crystal & symmetry & theory & polycrystalline longitudinal sound velocity [km/s] & v$_t$ (polycrystal) [km/s] & Debye temperature (elastic) [K] \\
\hline
Al3 As3 In2 Sb2 & Imm2, #44 & PBEsol & 4.506 & 2.466 & 271.8 \\
Au2 Sr1 & Fd$\bar{3}$m, #227 & PET-MAD-S 1.6 (machine-learned potential) & 2.720 & 1.077 & 128.0 \\
Au1 B2 Ti2 & Cmmm, #65 & PBEsol & 6.587 & 3.901 & 569.4 \\
Bi4 Ir4 S3 Se1 & R3, #146 & PBEsol & 4.426 & 2.478 & 304.4 \\